DFT results

When Ca3UN4 (I4/mmm) is calculated with r2SCAN, the crystal density is 5.84 g/cm^3 and the cohesion energy is 5.36 eV/atom.
When double perovskite BiKCs2F6 is calculated with PBE, the crystal density is 4.47 g/cm^3, the formation energy ΔEcp relative to the most competing phases is -34 meV per atom and the cohesion energy is 3.84 eV/atom.
When AlGaCdTe4 (#82) is calculated with r2SCAN+rVV10, the average volume per atom is 32.2 Å³/atom.
When LiLuTe2 (R-3m) is calculated with r2SCAN+rVV10, the crystal density is 6.63 g/cm^3, the formation energy ΔEcp relative to the most competing phases is 7 meV per atom and the cohesion energy is 4.25 eV/atom.
When VGaO4 (#74) is calculated with r2SCAN, the average volume per atom is 10.2 Å³/atom.
We ran r2SCAN+rVV10 on Zn2Ca3Li2As4 (#164) and found that its bulk modulus B is 57 GPa.
When Nb2Ti3C (#139) is calculated with r2SCAN, the crystal density is 6.16 g/cm^3, the formation energy ΔEcp relative to the most competing phases is 98 meV per atom, the cohesion energy is 6.03 eV/atom and the DOS(EF) is 0.94 per eV per atom.
We ran r2SCAN+U on IrFe2O6 (#136) and found that its largest atom-resolved magnetic moment is 3.84 μ_B, its μ_0M_s is 0.00 T, its magnitude of the spin polarisation P at the Fermi energy is 0.0 % and its energetic preference for ferromagnetism over the lowest-lying alternative ordering is -4 meV per magnetic atom.
We ran r2SCAN+rVV10 on Al4BaTe7 (#31) (gap: HSE06, wavelength: 450, thickness: 500) and found that its calculated Kane energy at the minimum direct band gap is 0.04 eV.
We ran r2SCAN on Mn2LiO3 (#71) and found that its E_form is -2.07 eV/atom.
We ran r2SCAN on V2CuO4 (#12) and found that its E_form is -2.06 eV/atom.
When FeMnF5 (#5) is calculated with r2SCAN+U fit to orders, the magnon band width W_mag (fit to spin configurations) is 46 meV, the Curie-Weiss temperature from energy mapping is -444 K, the spin-wave velocity (total-energy mapping) is 14.9 km/s and the mean-field Néel temperature T_N from energy mapping is 387 K.
When W3Ta4Ti (#229) (spin-paired calculation) is calculated with r2SCAN, the average volume per atom is 17.0 Å³/atom.
We ran optB86b-vdW on SnHgF7 (#1) and found that its crystal density is 5.50 g/cm^3.
We ran r2SCAN on Ni2Mn3La (#191) and found that its crystal density is 6.96 g/cm^3, its formation energy ΔEcp relative to the most competing phases is 0 meV per atom, its cohesion energy is 4.03 eV/atom and its DOS(EF) is 0.58 per eV per atom.
When monoclinic MnLiO2 is calculated with PBE, the magnetic moment is 0.00 μ_B/atom.
When BeLi6Si2 (#156) is calculated with PBE, the average volume per atom is 13.3 Å³/atom.
When Li3Ho2Bi3 (R-3m) is calculated with PBE, the E_form is -0.71 eV/atom.
We ran r2SCAN on PtRhAs (#62) and found that its average volume per atom is 15.6 Å³/atom.
We ran PBE on MoK2O4 (#12) (spin-paired calculation) and found that its E_form is -2.14 eV/atom. Experimentally, MoK2O4 (C2/m) has a formation enthalpy of -1497.9 kJ/mol.
When V2Cr3Mg3S8 (#5) is calculated with r2SCAN, the average volume per atom is 16.9 Å³/atom.
When MoSeBr3 (#12) is calculated with r2SCAN+rVV10, the average volume per atom is 26.4 Å³/atom.
We ran r2SCAN on ZnCa (#63) and found that its magnetic moment is 0.00 μ_B/atom.
When Cu2FeSnS4 (I-42m) is calculated with r2SCANh, the electronic band gap (r2SCANh hybrid meta-GGA) is 1.36 eV and the offset of the lowest direct bandgap above the fundamental bandgap with the r2SCANh hybrid functional is 0.06 eV. Measurements on it find a band gap of 1.5 eV.